Calculated properties

compound & symmetry & case & theory & remark & result \\
\hline
B-doped wurtzite AlN with B on 8.33% of cation sites & - & (0001) layer biaxially strained by +3%, one Al44B4N48 quasirandom cell, no configurational averaging & DFT (LDA) & not checked against measurements & static dielectric tensor component ε_11 = ε_22 at constant strain (3 ∥ c) 9.10; static relative permittivity ε_r along c at constant strain 10.59 \\
alpha-quartz silica & - & S–B defect pair (SO–BSi), in the q = -1 charge state & DFT (r2SCAN) & - & Bader effective charge of an individual O atom at a distance of 1.9 Å from the defect center -1.61 e; average Bader charge of 2 O atoms 2.0 Å from the defect center -1.61 e; Bader effective charge of an individual Si atom at a distance of 2.7 Å from the defect center 3.09 e; Bader effective charge of an individual Si atom at a distance of 3.1 Å from the defect center 3.23 e; Bader effective charge of an individual O atom at a distance of 3.3 Å from the defect center -1.62 e; Bader effective charge of an individual Si atom at a distance of 3.3 Å from the defect center 3.23 e \\
amorphous ternary oxide containing indium and zinc in a mole ratio of 1 to 3 & - & O atom (bonded to 1 In and 3 Zn; 3.50 Å from the defect) at an O vacancy (charge 0; the missing O was bonded to 1 In and 3 Zn; nearest metals Zn at 1.7 Å, In at 1.9 Å, Zn at 2.1 Å, Zn at 2.4 Å and Zn at 3.2 Å) & LAK on r²SCAN geometries & such values missed their lab check; a learned potential made the glass; it may ionize in a larger cell & ¹⁷O quadrupole coupling C_Q (eQV_zz/h) 3.27 MHz \\
pristine Si(001)(2×1) & - & band of the Si-H stretch of SiH2 bonded to C and Ge (2 modes per cell) at the reacting site after the step SiH3CH3(g) → SiH2CH3* + H* (at the two atoms of one dimer (bare Si and bare Ge)), computational cell 2.4 nm² in area & rev-vdW-DF2 & the product may have lower forms & intensity-weighted harmonic frequency ΣI_iω_i/ΣI_i 2112 cm-1 \\
bond scission of adsorbed SiH2Br2 that gives SiH2Br* and Br* on tungsten (110) & - & - & rev-vdW-DF2 & this method missed its lab check; it probably has a faster way to split; further bonds break past the saddle & energy barrier for the surface reaction from the adsorbed initial state 0.13 eV; transition-state energy relative to the gas-phase reactant -2.75 eV \\
InGaZnO4 glass & - & reaction Ga-O + H2 → Ga-H + H-O of one molecule with one Ga-O bond, at one 1.86 Å bond picked as typical, with the attacked Ga bonded to 4 O, and the leaving O to 2 Ga, 1 Zn and 1 In at angles of 83°, 98° and 116° to the bond, before the molecule comes & r²SCAN+rVV10 & a learned potential made the glass & net Bader charge of the gallium atom under attack 1.86 e; net Bader charge on the departing O -1.29 e \\
reaction Mo(N(CH3)2)4(g) + 8 O2(g) → Mo(s) + 8 CO2(g) + 12 H2(g) + 2 N2(g) & - & - & r²SCAN+rVV10//rev-vdW-DF2 & this method missed its lab check, putting depositions too far uphill & reaction energy without zero-point or thermal corrections -27.41 eV; reaction free energy ΔG(T = 200 °C, p_i = 1 bar for each gas) -37.06 eV; reaction free energy ΔG(T = 300 °C, p_i = 1 bar for each gas) -38.62 eV; reaction free energy ΔG(T = 400 °C, p_i = 1 bar for each gas) -40.21 eV \\
gas-phase reaction SiH2(NMe2)2 + H2O → SiH(NMe2)2(OH) + H2 & - & - & PBE0-D3(BJ) & - & ΔrH(298 K) -95.1 kJ mol⁻¹; reaction entropy at 298 K and 1 bar -28 J/(mol K) \\
orthorhombic silicon carbodiimide nitride & Aea2 & B incorporated on the N sublattice (BN), substitutional site 8b, coordination number 1 with C ligands, mean bond length at the site 1.21 Å & G0W0 from r²SCAN + r²SCAN relaxation energies & the carriers may be the host's own; a charge may not be stable; the host's gap may be too narrow; not converged with the cell's size; not checked against measurements & ε(−/2−) − E_v 5.62 eV \\
rhombohedral molybdenum disulphide & - & Na incorporated on the Mo sublattice (NaMo), atoms exchanged with reservoirs of the pure elements & rev-vdW-DF2 with HSE06 band edges & not checked against measurements & energy of defect formation with the Fermi level at the gap centre 5.18 eV; favored charge state for the Fermi level at the gap center -1 e \\
solid LaCl3 & P63/m & etch reaction LaCl3(s) + 2 Hacac(g) → LaCl(acac)2(g) + 2 HCl(g) & rev-vdW-DF2//r²SCAN+rVV10 & only r2SCAN+rVV10 has a lab check's verdict & ΔE_rxn per atom removed (overall reaction) 2.36 eV \\
corundum (aluminum oxide) & - & N–Ge defect pair (NO–GeAl), charge 0, C1 symmetry, local vibrational mode: the only one & DFT (r2SCAN) & its lab check passed, but had no case like this & harmonic ¹⁴N → ¹⁵N isotope shift for the defect N atom -25.2 cm-1 \\